DFT results

Within DFT (PBEsol), the (110) face of β-GaNi (without spin polarization) is found to have a work function of 4.83 eV. Within DFT (r2SCAN), the (100) surface of Ba3O2Br (P21/m) is found to have a work function of 2.75 eV. The (10-10) face of Ga3Co2 (P-3m1, No. 164) was studied in DFT (r2SCAN), where its work function equals 4.35 eV. Within DFT (PBEsol), the (010) face of CuHf2Si4 (Cmcm, No. 63) is found to have a work function of 4.27 eV. The (102) face of PdTh (Pnma, No. 62) was studied in DFT (r2SCAN), where its work function equals 3.27 eV. The (331) face of AlPt2Mg (Fm-3m, No. 225) was studied in DFT (r2SCAN), where its work function equals 4.27 eV. The (100) face of Pt2Ca3Si2 (Pbcm, No. 57) was studied in DFT (r2SCAN), where its work function equals 2.72 eV. The (131) surface of CaNiGe2 (Cmcm) (no spin) was studied in DFT (PBEsol), where its work function equals 4.02 eV. Within DFT (r2SCAN), the (321) face of Al15Ni3Ge4 (Im-3m, No. 229) (without spin polarization) is found to have a work function of 4.41 eV. The (001) face of GaPd2Y (Pnma, No. 62) was studied in DFT (r2SCAN), where its work function equals 3.59 eV. Within DFT (r2SCAN), the (105) face of Pd2LaGe2 (I4/mmm, No. 139) is found to have a work function of 3.64 eV. The (0001) face of RuZr5Sb3 (P6_3/mcm, No. 193) was studied in DFT (r2SCAN), where its work function equals 3.39 eV. The (132) face of RuMo2Nb3 (Cmmm, No. 65) was studied in DFT (r2SCAN), where its work function equals 4.47 eV. The (10-11) face of Rh3SrGe2 (P6/mmm, No. 191) was studied in r2SCAN+rVV10, where its work function equals 4.28 eV. The (100) face of Zr5C4 (P-1, No. 2) was studied in DFT (r2SCAN), where its work function equals 3.33 eV. The (110) face of Ru2ScLu (Fm-3m, No. 225) was studied in DFT (r2SCAN), where its work function equals 4.02 eV. The (10-10) face of SnTa8 (R-3, No. 148) was studied in DFT (r2SCAN), where its work function equals 4.65 eV. Within DFT (r2SCAN), the (331) surface of TiW3 (Fm-3m) is found to have a work function of 4.36 eV. The (211) face of AlCo2Si (Fm-3m, No. 225) was studied in DFT (r2SCAN), where its work function equals 4.53 eV. Within DFT (r2SCAN), the (110) face of L21 SnCuRh2 is found to have a work function of 4.72 eV. The (103) face of ZnZr2 (I4/mmm, No. 139) was studied in DFT (r2SCAN), where its work function equals 4.18 eV. Within DFT (r2SCAN), the (114) face of ReW2Ti (Immm, No. 71) is found to have a work function of 4.33 eV. Within DFT (r2SCAN), the (010) face of MoTa (Cmmm, No. 65) is found to have a work function of 4.76 eV. Within DFT (r2SCAN), the (10-12) face of GaPtTi (P6_3/mmc, No. 194) is found to have a work function of 4.38 eV.